Relaxed structures from a DFT study of Mo(CH2CHCH2)Cp(CO)2 adsorbed on Mo(321) precovered with 10.8 H per nm²

They can include metastable forms and reference structures, such as a clean host or a free molecule. Learned potentials proposed many of the starting structures, and made any amorphous part.

A slab (C10H28Mo100O2), relaxed in rev-vdW-DF2 with the first 45 atoms held:
140
Lattice="13.6343 0 0 -5.9991 12.2436 0 0 0 25" pbc="T T F"
Mo 0 0 6
Mo 2.363 1.36 6
Mo 4.727 2.721 6
Mo 7.09 4.081 6
Mo 9.453 5.442 6
Mo -1.818 6.802 6
Mo 0.545 8.162 6
Mo 2.909 9.523 6
Mo 5.272 10.883 6
Mo 9.271 0.291 6.841
Mo 11.635 1.652 6.841
Mo 0.364 3.012 6.841
Mo 2.727 4.373 6.841
Mo 5.09 5.733 6.841
Mo 7.453 7.093 6.841
Mo -3.818 8.454 6.841
Mo -1.454 9.814 6.841
Mo 0.909 11.175 6.841
Mo 4.908 0.583 7.683
Mo 7.272 1.943 7.683
Mo 9.635 3.304 7.683
Mo -1.636 4.664 7.683
Mo 0.727 6.025 7.683
Mo 3.09 7.385 7.683
Mo 5.454 8.745 7.683
Mo 7.817 10.106 7.683
Mo -3.454 11.466 7.683
Mo 0.545 0.875 8.525
Mo 2.909 2.235 8.525
Mo 5.272 3.595 8.525
Mo 7.635 4.956 8.525
Mo 9.998 6.316 8.525
Mo -1.272 7.677 8.525
Mo 1.091 9.037 8.525
Mo 3.454 10.397 8.525
Mo 5.817 11.758 8.525
Mo 9.817 1.166 9.366
Mo 12.18 2.526 9.366
Mo 0.909 3.887 9.366
Mo 3.272 5.247 9.366
Mo 5.636 6.608 9.366
Mo 7.999 7.968 9.366
Mo -3.272 9.328 9.366
Mo -0.909 10.689 9.366
Mo 1.454 12.049 9.366
Mo 3.101 0.12 10.21
Mo 5.46 1.48 10.218
Mo 7.811 2.834 10.226
Mo 10.172 4.183 10.224
Mo -1.09 5.544 10.2
Mo 1.268 6.927 10.21
Mo 3.638 8.282 10.208
Mo 6.018 9.626 10.226
Mo -5.263 10.993 10.227
Mo 1.111 1.778 11.048
Mo 8.195 5.856 11.034
Mo -3.093 7.19 11.007
Mo -0.696 8.587 11.037
Mo 12.402 0.397 11.053
Mo 3.476 3.149 11.057
Mo 5.842 4.505 11.07
Mo 1.651 9.946 11.068
Mo 4.04 11.3 11.066
Mo 8.028 0.702 11.896
Mo 10.368 2.036 11.88
Mo -0.912 3.378 11.89
Mo 1.438 4.775 11.916
Mo 3.794 6.141 11.856
Mo 6.208 7.492 11.879
Mo 8.584 8.837 11.938
Mo -2.709 10.226 11.873
Mo -0.343 11.573 11.907
Mo 3.66 1.013 12.728
Mo 10.767 5.045 12.703
Mo -0.53 6.38 12.673
Mo 4.227 9.124 12.744
Mo 6.025 2.349 12.78
Mo 8.414 3.715 12.777
Mo 1.816 7.766 12.773
Mo 6.624 10.451 12.791
Mo -4.642 11.838 12.792
Mo -2.466 8.044 13.426
Mo 12.96 1.254 13.5
Mo 1.658 2.613 13.508
Mo 3.979 4.05 13.547
Mo 6.349 5.406 13.485
Mo 2.189 10.802 13.548
Mo 4.59 12.112 13.529
Mo 8.737 6.731 13.634
Mo -0.181 9.475 13.571
Mo 6.15 0.196 14.251
H 1.012 0.928 14.294
Mo 8.534 1.451 14.304
H 3.387 2.287 14.265
Mo 10.924 2.778 14.337
H 5.69 3.727 14.273
H 8.035 5.019 14.279
Mo 1.873 5.553 14.327
Mo 4.369 6.958 14.29
H 1.528 9.133 14.322
H 3.919 10.388 14.274
Mo -2.106 11.038 14.32
H 6.299 11.714 14.295
Mo -0.493 4.293 14.439
Mo 6.583 8.294 14.381
Mo -4.38 9.518 14.417
H 9.058 3.251 14.628
H 6.73 1.955 14.75
H 2.458 7.318 14.673
H -4.031 11.355 14.748
H -1.963 6.121 14.944
H -0.971 2.373 14.997
H 1.292 3.778 15.021
H 3.633 5.272 15.127
H 1.863 12.029 15.116
H 10.208 1.108 15.153
H 4.677 0.098 15.442
C -1.966 8.796 15.405
C 8.659 7.786 15.472
H 5.233 7.945 15.644
O -1.012 9.646 15.677
C -1.498 5.643 15.887
H 0.286 6.891 15.93
O 7.804 8.745 15.975
H 10.499 4.242 16.073
C -0.056 5.857 16.087
C -2.028 4.307 16.161
Mo -3.093 7.418 16.236
H 0.351 5.41 17.004
H -1.662 3.797 17.061
H -3.925 9.787 17.885
C -3.574 8.771 18.045
H 8.155 7.593 18.115
H -1.341 9.011 18.133
C 9.239 7.609 18.17
C -2.21 8.36 18.184
C 10.088 6.484 18.36
C -2.198 6.957 18.378
H 9.766 5.452 18.474
H -1.311 6.343 18.501

A slab (C10H28Mo100O2), relaxed in rev-vdW-DF2 with the first 45 atoms held:
140
Lattice="13.6343 0 0 -5.9991 12.2436 0 0 0 25" pbc="T T F"
Mo 0 0 6
Mo 2.363 1.36 6
Mo 4.727 2.721 6
Mo 7.09 4.081 6
Mo 9.453 5.442 6
Mo -1.818 6.802 6
Mo 0.545 8.162 6
Mo 2.909 9.523 6
Mo 5.272 10.883 6
Mo 9.271 0.291 6.841
Mo 11.635 1.652 6.841
Mo 0.364 3.012 6.841
Mo 2.727 4.373 6.841
Mo 5.09 5.733 6.841
Mo 7.453 7.093 6.841
Mo -3.818 8.454 6.841
Mo -1.454 9.814 6.841
Mo 0.909 11.175 6.841
Mo 4.908 0.583 7.683
Mo 7.272 1.943 7.683
Mo 9.635 3.304 7.683
Mo -1.636 4.664 7.683
Mo 0.727 6.025 7.683
Mo 3.09 7.385 7.683
Mo 5.454 8.745 7.683
Mo 7.817 10.106 7.683
Mo -3.454 11.466 7.683
Mo 0.545 0.875 8.525
Mo 2.909 2.235 8.525
Mo 5.272 3.595 8.525
Mo 7.635 4.956 8.525
Mo 9.998 6.316 8.525
Mo -1.272 7.677 8.525
Mo 1.091 9.037 8.525
Mo 3.454 10.397 8.525
Mo 5.817 11.758 8.525
Mo 9.817 1.166 9.366
Mo 12.18 2.526 9.366
Mo 0.909 3.887 9.366
Mo 3.272 5.247 9.366
Mo 5.636 6.608 9.366
Mo 7.999 7.968 9.366
Mo -3.272 9.328 9.366
Mo -0.909 10.689 9.366
Mo 1.454 12.049 9.366
Mo 3.108 0.118 10.202
Mo 5.461 1.481 10.217
Mo 7.812 2.834 10.226
Mo 10.172 4.184 10.225
Mo -1.091 5.546 10.203
Mo 1.267 6.926 10.212
Mo 3.635 8.28 10.21
Mo 6.016 9.625 10.227
Mo -5.264 10.99 10.22
Mo 1.111 1.78 11.044
Mo 8.195 5.854 11.035
Mo -3.093 7.192 11.008
Mo -0.698 8.589 11.044
Mo 12.393 0.397 11.051
Mo 3.476 3.145 11.056
Mo 5.842 4.504 11.072
Mo 1.651 9.945 11.068
Mo 4.04 11.297 11.065
Mo 8.03 0.703 11.896
Mo 10.37 2.034 11.881
Mo -0.911 3.372 11.889
Mo 1.438 4.772 11.919
Mo 3.794 6.137 11.856
Mo 6.208 7.492 11.879
Mo 8.578 8.833 11.928
Mo -2.711 10.23 11.883
Mo -0.339 11.57 11.908
Mo 3.653 0.997 12.734
Mo 10.768 5.048 12.704
Mo -0.531 6.377 12.674
Mo 4.226 9.121 12.745
Mo -4.646 11.835 12.733
Mo 6.026 2.344 12.78
Mo 8.415 3.717 12.78
Mo 1.811 7.764 12.778
Mo 6.63 10.446 12.797
Mo -2.477 8.06 13.437
Mo 12.967 1.237 13.503
Mo 1.653 2.589 13.51
Mo 3.979 4.045 13.544
Mo 6.35 5.406 13.484
Mo 2.19 10.802 13.549
Mo 4.591 12.108 13.531
Mo 8.739 6.749 13.635
Mo -0.182 9.476 13.581
Mo 6.143 0.193 14.251
H 1.029 0.856 14.281
Mo 8.538 1.449 14.304
H 3.391 2.28 14.259
Mo 10.928 2.773 14.332
H 5.691 3.725 14.269
H 8.04 5.022 14.269
Mo 1.876 5.548 14.328
Mo 4.37 6.955 14.29
H 1.533 9.136 14.322
H 3.919 10.385 14.275
Mo -2.145 11.046 14.329
H 6.298 11.707 14.301
Mo -0.491 4.286 14.437
Mo 6.588 8.295 14.385
Mo -4.376 9.541 14.468
H 9.061 3.249 14.628
H 6.733 1.952 14.74
H 2.454 7.312 14.672
H -1.951 6.118 14.949
H -0.96 2.373 14.99
H 1.298 3.77 15.011
H 3.634 5.269 15.13
H 1.861 12.028 15.111
H 10.212 1.103 15.152
H 4.672 0.092 15.438
C -1.918 8.768 15.402
H -3.692 11.02 15.439
C 8.657 7.783 15.48
H 5.235 7.939 15.645
O -0.987 9.632 15.683
C -1.49 5.634 15.889
H 0.299 6.874 15.938
O 7.8 8.73 15.992
H 10.503 4.238 16.071
C -0.047 5.841 16.091
C -2.024 4.299 16.16
Mo -3.084 7.415 16.235
H 0.357 5.389 17.007
H -1.66 3.785 17.059
H -3.932 9.782 17.871
C -3.574 8.77 18.038
H 8.166 7.575 18.117
H -1.344 9.03 18.123
C 9.25 7.601 18.168
C -2.207 8.371 18.178
C 10.109 6.483 18.36
C -2.182 6.968 18.375
H 9.795 5.449 18.477
H -1.289 6.363 18.498

A slab (C10H28Mo100O2), relaxed in rev-vdW-DF2 with the first 45 atoms held:
140
Lattice="13.6343 0 0 -5.9991 12.2436 0 0 0 25" pbc="T T F"
Mo 0 0 6
Mo 2.363 1.36 6
Mo 4.727 2.721 6
Mo 7.09 4.081 6
Mo 9.453 5.442 6
Mo -1.818 6.802 6
Mo 0.545 8.162 6
Mo 2.909 9.523 6
Mo 5.272 10.883 6
Mo 9.271 0.291 6.841
Mo 11.635 1.652 6.841
Mo 0.364 3.012 6.841
Mo 2.727 4.373 6.841
Mo 5.09 5.733 6.841
Mo 7.453 7.093 6.841
Mo -3.818 8.454 6.841
Mo -1.454 9.814 6.841
Mo 0.909 11.175 6.841
Mo 4.908 0.583 7.683
Mo 7.272 1.943 7.683
Mo 9.635 3.304 7.683
Mo -1.636 4.664 7.683
Mo 0.727 6.025 7.683
Mo 3.09 7.385 7.683
Mo 5.454 8.745 7.683
Mo 7.817 10.106 7.683
Mo -3.454 11.466 7.683
Mo 0.545 0.875 8.525
Mo 2.909 2.235 8.525
Mo 5.272 3.595 8.525
Mo 7.635 4.956 8.525
Mo 9.998 6.316 8.525
Mo -1.272 7.677 8.525
Mo 1.091 9.037 8.525
Mo 3.454 10.397 8.525
Mo 5.817 11.758 8.525
Mo 9.817 1.166 9.366
Mo 12.18 2.526 9.366
Mo 0.909 3.887 9.366
Mo 3.272 5.247 9.366
Mo 5.636 6.608 9.366
Mo 7.999 7.968 9.366
Mo -3.272 9.328 9.366
Mo -0.909 10.689 9.366
Mo 1.454 12.049 9.366
Mo 3.108 0.118 10.202
Mo 5.462 1.481 10.217
Mo 7.813 2.834 10.226
Mo 10.172 4.184 10.225
Mo -1.09 5.546 10.203
Mo 1.267 6.926 10.212
Mo 3.635 8.28 10.21
Mo 6.016 9.625 10.227
Mo -5.264 10.99 10.22
Mo 1.111 1.78 11.044
Mo 8.195 5.854 11.034
Mo -3.093 7.192 11.008
Mo -0.699 8.589 11.044
Mo 12.394 0.397 11.051
Mo 3.476 3.145 11.056
Mo 5.842 4.504 11.072
Mo 1.651 9.945 11.068
Mo 4.04 11.297 11.065
Mo 8.031 0.703 11.896
Mo 10.37 2.034 11.882
Mo -0.911 3.372 11.889
Mo 1.438 4.772 11.919
Mo 3.794 6.137 11.856
Mo 6.209 7.492 11.879
Mo 8.578 8.833 11.929
Mo -2.711 10.23 11.884
Mo -0.339 11.569 11.908
Mo 3.653 0.997 12.734
Mo 10.769 5.048 12.704
Mo -0.531 6.378 12.674
Mo 4.227 9.121 12.745
Mo -4.646 11.835 12.733
Mo 6.026 2.344 12.78
Mo 8.415 3.717 12.78
Mo 1.811 7.765 12.778
Mo 6.63 10.445 12.798
Mo -2.477 8.06 13.438
Mo 12.968 1.237 13.503
Mo 1.653 2.588 13.51
Mo 3.979 4.045 13.544
Mo 6.351 5.405 13.484
Mo 2.191 10.803 13.549
Mo 4.592 12.108 13.531
Mo 8.74 6.747 13.634
Mo -0.181 9.477 13.579
Mo 6.143 0.193 14.25
H 1.029 0.856 14.281
Mo 8.538 1.449 14.304
H 3.391 2.28 14.259
Mo 10.929 2.774 14.332
H 5.691 3.725 14.269
H 8.041 5.022 14.27
Mo 1.876 5.548 14.328
Mo 4.371 6.955 14.289
H 1.534 9.136 14.32
H 3.919 10.385 14.275
Mo -2.146 11.045 14.329
H 6.298 11.707 14.302
Mo -0.49 4.286 14.437
Mo 6.587 8.294 14.386
Mo -4.378 9.54 14.469
H 9.062 3.249 14.628
H 6.733 1.952 14.741
H 2.455 7.312 14.672
H -0.959 2.374 14.991
H 1.299 3.771 15.011
H -1.949 6.12 14.954
H 3.635 5.269 15.13
H 1.86 12.027 15.111
H 10.213 1.103 15.151
H 4.671 0.093 15.437
C -1.914 8.772 15.4
H -3.692 11.017 15.442
C 8.66 7.778 15.48
H 5.232 7.942 15.643
O -0.98 9.632 15.681
C -1.487 5.634 15.891
H 0.303 6.872 15.939
O 7.796 8.714 15.998
H 10.507 4.237 16.075
C -0.043 5.839 16.093
C -2.02 4.3 16.163
Mo -3.081 7.421 16.235
H 0.361 5.386 17.007
H -1.654 3.784 17.06
H -4.109 9.724 17.866
C -3.671 8.745 18.037
H 8.168 7.404 18.125
H -1.468 9.18 18.108
C 9.247 7.516 18.175
C -2.277 8.457 18.17
C 10.193 6.472 18.364
C -2.139 7.061 18.368
H 9.965 5.416 18.485
H -1.199 6.528 18.486

A slab (C10H28Mo100O2), relaxed in rev-vdW-DF2 with the first 45 atoms held:
140
Lattice="13.6343 0 0 -5.9991 12.2436 0 0 0 25" pbc="T T F"
Mo 0 0 6
Mo 2.363 1.36 6
Mo 4.727 2.721 6
Mo 7.09 4.081 6
Mo 9.453 5.442 6
Mo -1.818 6.802 6
Mo 0.545 8.162 6
Mo 2.909 9.523 6
Mo 5.272 10.883 6
Mo 9.271 0.291 6.841
Mo 11.635 1.652 6.841
Mo 0.364 3.012 6.841
Mo 2.727 4.373 6.841
Mo 5.09 5.733 6.841
Mo 7.453 7.093 6.841
Mo -3.818 8.454 6.841
Mo -1.454 9.814 6.841
Mo 0.909 11.175 6.841
Mo 4.908 0.583 7.683
Mo 7.272 1.943 7.683
Mo 9.635 3.304 7.683
Mo -1.636 4.664 7.683
Mo 0.727 6.025 7.683
Mo 3.09 7.385 7.683
Mo 5.454 8.745 7.683
Mo 7.817 10.106 7.683
Mo -3.454 11.466 7.683
Mo 0.545 0.875 8.525
Mo 2.909 2.235 8.525
Mo 5.272 3.595 8.525
Mo 7.635 4.956 8.525
Mo 9.998 6.316 8.525
Mo -1.272 7.677 8.525
Mo 1.091 9.037 8.525
Mo 3.454 10.397 8.525
Mo 5.817 11.758 8.525
Mo 9.817 1.166 9.366
Mo 12.18 2.526 9.366
Mo 0.909 3.887 9.366
Mo 3.272 5.247 9.366
Mo 5.636 6.608 9.366
Mo 7.999 7.968 9.366
Mo -3.272 9.328 9.366
Mo -0.909 10.689 9.366
Mo 1.454 12.049 9.366
Mo 3.092 0.107 10.223
Mo 5.447 1.461 10.223
Mo 7.813 2.825 10.207
Mo 10.188 4.197 10.2
Mo -1.093 5.559 10.212
Mo 1.29 6.921 10.206
Mo 3.659 8.281 10.22
Mo 6.01 9.634 10.237
Mo -5.27 11.001 10.213
Mo 5.831 4.486 11.024
Mo 8.195 5.845 11.027
Mo 12.392 0.431 11.067
Mo 1.124 1.767 11.066
Mo 3.473 3.133 11.072
Mo -3.08 7.223 11.057
Mo -0.709 8.586 11.057
Mo 1.689 9.948 11.055
Mo 4.038 11.319 11.063
Mo 8.021 0.684 11.896
Mo 10.38 2.095 11.91
Mo -0.895 3.428 11.907
Mo 1.462 4.767 11.879
Mo 3.852 6.13 11.889
Mo 6.192 7.488 11.927
Mo 8.571 8.85 11.897
Mo -2.715 10.229 11.888
Mo -0.361 11.567 11.911
Mo 6.025 2.336 12.741
Mo 8.353 3.698 12.691
Mo 10.762 5.121 12.743
Mo -0.465 6.451 12.697
Mo 1.895 7.768 12.732
Mo 3.671 0.958 12.821
Mo 4.267 9.122 12.822
Mo 6.612 10.534 12.762
Mo -4.667 11.885 12.772
Mo 1.658 2.671 13.532
Mo 4.026 3.994 13.487
Mo 6.343 5.297 13.507
Mo 8.66 6.64 13.477
Mo -0.152 9.41 13.498
Mo 2.229 10.775 13.515
Mo 4.589 12.167 13.533
Mo 12.938 1.325 13.552
Mo -2.534 8.02 13.639
H 1.564 9.046 14.245
Mo -4.614 9.696 14.214
Mo 6.204 0.109 14.289
H 1.032 0.929 14.294
Mo 8.507 1.488 14.288
H 3.333 2.327 14.325
Mo 10.828 2.879 14.303
Mo 1.926 5.606 14.303
H -0.777 7.708 14.284
H 3.933 10.476 14.299
H 6.299 11.783 14.293
Mo -0.437 4.34 14.377
Mo 4.297 6.841 14.402
Mo -2.191 10.938 14.38
Mo 6.771 8.149 14.473
H 8.959 3.314 14.582
H 4.891 8.712 14.589
H 4.358 0.507 14.694
H 6.631 1.939 14.658
C 10.435 6.198 14.679
O 11.17 4.986 14.919
H -0.322 10.646 15.011
H 10.228 1.198 15.098
H -1.102 2.554 15.086
H 1.267 3.83 15.053
H 1.908 12.046 15.089
H 0.35 5.781 15.318
H 2.699 6.898 15.399
C 6.874 5.043 15.686
H 8.024 8.976 15.733
C -2.993 9.227 15.68
H 7.554 4.204 15.827
C 5.445 4.911 15.86
Mo 9.471 7.623 15.935
H 4.951 3.937 15.967
C 7.242 6.424 16.081
O -2.38 10.153 16.329
C 4.913 6.129 16.436
C 6.01 7.082 16.495
H 8.109 6.451 16.819
H 4.056 6.156 17.104
H 5.988 7.966 17.137
H -1.738 7.776 17.347
H -2.032 5.949 17.355
C -2.446 6.953 17.457
C 9.983 7.132 18.149
C 9.29 8.366 18.147
H -3.79 9.306 18.142
H 9.46 6.236 18.506
H 8.3 8.404 18.608

A slab (C10H28Mo100O2), relaxed in rev-vdW-DF2 with the first 45 atoms held:
140
Lattice="13.6343 0 0 -5.9991 12.2436 0 0 0 25" pbc="T T F"
Mo 0 0 6
Mo 2.363 1.36 6
Mo 4.727 2.721 6
Mo 7.09 4.081 6
Mo 9.453 5.442 6
Mo -1.818 6.802 6
Mo 0.545 8.162 6
Mo 2.909 9.523 6
Mo 5.272 10.883 6
Mo 9.271 0.291 6.841
Mo 11.635 1.652 6.841
Mo 0.364 3.012 6.841
Mo 2.727 4.373 6.841
Mo 5.09 5.733 6.841
Mo 7.453 7.093 6.841
Mo -3.818 8.454 6.841
Mo -1.454 9.814 6.841
Mo 0.909 11.175 6.841
Mo 4.908 0.583 7.683
Mo 7.272 1.943 7.683
Mo 9.635 3.304 7.683
Mo -1.636 4.664 7.683
Mo 0.727 6.025 7.683
Mo 3.09 7.385 7.683
Mo 5.454 8.745 7.683
Mo 7.817 10.106 7.683
Mo -3.454 11.466 7.683
Mo 0.545 0.875 8.525
Mo 2.909 2.235 8.525
Mo 5.272 3.595 8.525
Mo 7.635 4.956 8.525
Mo 9.998 6.316 8.525
Mo -1.272 7.677 8.525
Mo 1.091 9.037 8.525
Mo 3.454 10.397 8.525
Mo 5.817 11.758 8.525
Mo 9.817 1.166 9.366
Mo 12.18 2.526 9.366
Mo 0.909 3.887 9.366
Mo 3.272 5.247 9.366
Mo 5.636 6.608 9.366
Mo 7.999 7.968 9.366
Mo -3.272 9.328 9.366
Mo -0.909 10.689 9.366
Mo 1.454 12.049 9.366
Mo 3.072 0.111 10.222
Mo 5.462 1.475 10.213
Mo 7.829 2.841 10.215
Mo 10.18 4.197 10.21
Mo -1.084 5.551 10.22
Mo 1.271 6.909 10.22
Mo 3.64 8.266 10.207
Mo 5.992 9.618 10.202
Mo -5.269 10.983 10.197
Mo 12.374 0.401 11.04
Mo 8.212 5.865 11.046
Mo -0.696 8.58 11.038
Mo 1.674 9.941 11.043
Mo 1.107 1.772 11.089
Mo 3.457 3.142 11.076
Mo 5.856 4.509 11.054
Mo -3.065 7.226 11.064
Mo 4.029 11.289 11.077
Mo 8.047 0.708 11.894
Mo 10.385 2.06 11.885
Mo -0.897 3.44 11.897
Mo 1.474 4.769 11.904
Mo 3.832 6.151 11.888
Mo 6.215 7.505 11.896
Mo 8.567 8.861 11.924
Mo -2.75 10.217 11.91
Mo -0.364 11.592 11.852
Mo 3.692 0.98 12.732
Mo 6.055 2.345 12.718
Mo 10.764 5.053 12.735
Mo 1.848 7.769 12.737
Mo 6.633 10.482 12.735
Mo 8.441 3.713 12.793
Mo -0.518 6.433 12.782
Mo 4.251 9.139 12.778
Mo -4.697 11.877 12.842
Mo 12.78 1.313 13.497
Mo 4.041 3.984 13.506
Mo 6.394 5.342 13.491
Mo -2.537 8.052 13.467
Mo -0.211 9.451 13.478
Mo 2.12 10.81 13.509
Mo 8.752 6.774 13.568
Mo 4.526 12.004 13.603
Mo 1.564 2.532 13.717
H 3.449 2.328 14.174
H 8.112 5.029 14.236
H 1.483 9.079 14.216
Mo 6.198 0.149 14.319
Mo 8.495 1.492 14.278
H 5.742 3.634 14.266
Mo -0.45 4.213 14.271
Mo 1.971 5.519 14.307
H 10.473 6.304 14.275
Mo 4.336 6.822 14.251
H -0.851 7.802 14.31
Mo -2.158 11.016 14.27
Mo 6.769 8.353 14.35
Mo 10.983 2.773 14.484
H 4.336 0.585 14.637
H 2.48 7.305 14.639
C 0.99 0.601 14.674
H 9.035 3.26 14.665
H 0.141 5.999 14.697
H 4.162 9.062 14.717
Mo -4.372 9.615 14.67
C 3.814 10.201 14.843
H 6.028 6.624 15.037
H 1.277 3.938 15.148
H 3.655 5.193 15.149
H -0.464 10.738 15.111
Mo 6.98 11.435 15.088
H 1.905 12.017 15.06
H 8.066 7.278 15.222
H 6.881 1.648 15.27
H 2.818 10.1 15.37
C 11.93 0.945 15.541
O 1.598 1.376 15.521
H -1.825 4.124 15.552
C 4.777 10.751 15.819
H 5.677 8.799 16.096
O 11.196 1.579 16.334
C 5.868 9.911 16.253
H -1.625 9.544 16.479
C -2.706 9.659 16.491
C -3.435 10.888 16.472
H 4.363 11.461 16.544
H -3.037 11.906 16.496
C -3.63 8.591 16.705
C -4.833 10.57 16.697
H -3.369 7.537 16.771
C 8.72 9.149 16.916
H -5.555 11.336 17.047
H 7.841 8.587 17.211
H 6.189 10.045 17.293
